MS2 run on NbC (space group P63/mmc) finished: mean density of states in a window of roughly ±0.2 eV centred on E_F = 0.479 states/eV per atom
rSCAN run on CaV2As2 (space group P-3m1), +1.5% biaxial strain in the (0001) plane finished: mean density of states in a window of roughly ±0.2 eV centred on E_F = 0.451 states/eV per atom
MS2 run on rhombohedral Hf3Mo3Sn2 (space group R32), +1.2% biaxial strain in the (11-20) plane finished: mean density of states in a window of roughly ±0.2 eV centred on E_F = 0.985 states/eV per atom
PBEsol run on Cu2PF (space group R-3m), at 4 GPa finished: mean density of states in a window of roughly ±0.2 eV centred on E_F = 0.302 states/eV per atom, average band velocity magnitude at E_F = 6.252 10⁵ m/s
SCAN run on NbWSe3S, sheet finished: mean density of states in a window of roughly ±0.2 eV centred on E_F = 0.575 states/eV per atom
SCAN run on LiPdAl2 (space group Fm-3m), at 5 GPa finished: mean density of states in a window of roughly ±0.2 eV centred on E_F = 0.210 states/eV per atom, average band velocity magnitude at E_F = 11.22 10⁵ m/s
WC run on purple plague (AuAl2) (space group Fm-3m) finished: mean density of states in a window of roughly ±0.2 eV centred on E_F = 0.301 states/eV per atom, average band velocity magnitude at E_F = 11.05 10⁵ m/s
PBE run on monoclinic HfTi3N4 (space group C2/m) finished: mean density of states in a window of roughly ±0.2 eV centred on E_F = 0.427 states/eV per atom
PBE run on Ba3Al2Si2 (space group Immm), -1.5% biaxial strain in the (100) plane finished: mean density of states in a window of roughly ±0.2 eV centred on E_F = 0.451 states/eV per atom, energy difference ΔE with respect to the unstrained lattice = 3.607 meV/atom, average in-plane stress (tensile positive) = -1.278 GPa
r2SCAN run on cubic TiSi (space group Fm-3m) finished: mean density of states in a window of roughly ±0.2 eV centred on E_F = 0.244 states/eV per atom, average band velocity magnitude at E_F = 3.715 10⁵ m/s
PBE run on Sn3C2Ge (space group P3m1) finished: mean density of states in a window of roughly ±0.2 eV centred on E_F = 0.258 states/eV per atom
r2SCAN+rVV10 run on trigonal GaSbBr (space group P-3m1) finished: mean density of states in a window of roughly ±0.2 eV centred on E_F = 0.397 states/eV per atom
PW91 run on trigonal HfMoN2 (space group P3m1), on the lattice of TiMoN2 finished: mean density of states in a window of roughly ±0.2 eV centred on E_F = 0.474 states/eV per atom
LDA run on WMo3N4 (space group Imm2), -3.6% uniaxial strain along [001], other dimensions held finished: mean density of states in a window of roughly ±0.2 eV centred on E_F = 0.491 states/eV per atom, energy difference ΔE with respect to the unstrained lattice = 29.36 meV/atom, stress along the uniaxial loading direction (positive for tension) = -27.38 GPa
PBEsol run on trigonal Ti2MoCN2 (space group P3m1) finished: mean density of states in a window of roughly ±0.2 eV centred on E_F = 0.454 states/eV per atom
LDA run on hexagonal NbP (space group P-6m2), -2.25% biaxial strain in the (10-10) plane finished: mean density of states in a window of roughly ±0.2 eV centred on E_F = 0.314 states/eV per atom, average band velocity magnitude at E_F = 3.511 10⁵ m/s, energy difference ΔE with respect to the unstrained lattice = 19.04 meV/atom, average in-plane stress (tensile positive) = -8.767 GPa